DFT results

At the r²SCAN level, CaHF (calcium hydride fluoride) in #216 shows a largest squared coupling factor of the longitudinal thickness mode of 0.3 %, a piezoelectric charge coefficient d_33 along the direction of its maximum of 2.2 pC/N, a piezoelectric coefficient e_33 along the direction of its maximum of 0.15 C m⁻², a maximum effective transverse piezoelectric coefficient e31,f of 0.16 C m⁻², a maximum piezoelectric voltage constant g_33 of 29.7 mV m/N and a maximum energy harvesting figure of merit e31,f²/ε of 0.3 GPa.

According to r²SCAN, TiPN₃ in #9 has a largest squared coupling factor of the longitudinal thickness mode of 1.0 %, a piezoelectric charge coefficient d_33 along the direction of its maximum of 5.9 pC/N, a piezoelectric coefficient e_33 along the direction of its maximum of 0.68 C m⁻², a maximum effective transverse piezoelectric coefficient e31,f of 0.98 C m⁻², a maximum piezoelectric voltage constant g_33 of 53.9 mV m/N and a maximum energy harvesting figure of merit e31,f²/ε of 8.4 GPa.

At the r²SCAN level, NaBaCoH₆ in #216 shows a largest squared coupling factor of the longitudinal thickness mode of 7.0 %, a piezoelectric charge coefficient d_33 along the direction of its maximum of 21.6 pC/N, a piezoelectric coefficient e_33 along the direction of its maximum of 0.58 C m⁻², a maximum effective transverse piezoelectric coefficient e31,f of 0.70 C m⁻², a maximum piezoelectric voltage constant g_33 of 214.0 mV m/N and a maximum energy harvesting figure of merit e31,f²/ε of 5.4 GPa.

At the r²SCAN level, CsIO₃ (cesium iodate) in #160 shows a largest squared coupling factor of the longitudinal thickness mode of 20.6 %, a piezoelectric charge coefficient d_33 along the direction of its maximum of 24.3 pC/N, a piezoelectric coefficient e_33 along the direction of its maximum of 0.73 C m⁻², a maximum piezoelectric voltage constant g_33 of 331.4 mV m/N, a hydrostatic piezoelectric charge coefficient of 19.7 pC/N and a largest shear component of the piezoelectric tensor d_ij of 44.0 pC/N.

According to r²SCAN+rVV10, LiNd3SiSe4S3 in P63 has a largest squared coupling factor of the longitudinal thickness mode of 23.8 %, a piezoelectric coefficient e_33 along the direction of its maximum of 1.62 C m⁻², a maximum effective transverse piezoelectric coefficient e31,f of 2.27 C m⁻², a maximum energy harvesting figure of merit e31,f²/ε of 23.6 GPa, a hydrostatic piezoelectric charge coefficient of 16.2 pC/N and a max. thickness-shear k² of 33.9 %.

According to r²SCAN, tetragonal lead titanate has a largest squared coupling factor of the longitudinal thickness mode of 50.2 %, a piezoelectric charge coefficient d_33 along the direction of its maximum of 105.5 pC/N, a piezoelectric coefficient e_33 along the direction of its maximum of 3.67 C m⁻², a maximum effective transverse piezoelectric coefficient e31,f of 2.62 C m⁻², a maximum piezoelectric voltage constant g_33 of 282.7 mV m/N and a maximum energy harvesting figure of merit e31,f²/ε of 18.7 GPa.

According to r²SCAN+rVV10, NaTmTi2O6 in Pmn21 has a largest squared coupling factor of the longitudinal thickness mode of 14.6 %, a piezoelectric charge coefficient d_33 along the direction of its maximum of 36.4 pC/N, a piezoelectric coefficient e_33 along the direction of its maximum of 5.30 C m⁻², a maximum effective transverse piezoelectric coefficient e31,f of 5.67 C m⁻², a maximum piezoelectric voltage constant g_33 of 43.6 mV m/N and a maximum energy harvesting figure of merit e31,f²/ε of 41.9 GPa.

At the r²SCAN level, K₂Li(SCN)₃ in #33 shows a largest squared coupling factor of the longitudinal thickness mode of 0.3 %, a piezoelectric charge coefficient d_33 along the direction of its maximum of 2.7 pC/N, a piezoelectric coefficient e_33 along the direction of its maximum of 0.06 C m⁻², a maximum effective transverse piezoelectric coefficient e31,f of 0.04 C m⁻², a maximum piezoelectric voltage constant g_33 of 59.7 mV m/N and a maximum energy harvesting figure of merit e31,f²/ε of 0.0 GPa.

According to r²SCAN, AgAlGeSe4 in I-4 has a largest squared coupling factor of the longitudinal thickness mode of 0.5 %, a piezoelectric charge coefficient d_33 along the direction of its maximum of 3.4 pC/N, a piezoelectric coefficient e_33 along the direction of its maximum of 0.15 C m⁻², a maximum piezoelectric voltage constant g_33 of 43.0 mV m/N, a hydrostatic piezoelectric charge coefficient of 0.0 pC/N and a largest shear component of the piezoelectric tensor d_ij of 6.8 pC/N.

At the r²SCAN level, LiYRuH₆ in #216 shows a largest squared coupling factor of the longitudinal thickness mode of 0.7 %, a piezoelectric charge coefficient d_33 along the direction of its maximum of 3.7 pC/N, a piezoelectric coefficient e_33 along the direction of its maximum of 0.35 C m⁻², a maximum effective transverse piezoelectric coefficient e31,f of 0.33 C m⁻², a maximum piezoelectric voltage constant g_33 of 30.6 mV m/N and a maximum energy harvesting figure of merit e31,f²/ε of 0.9 GPa.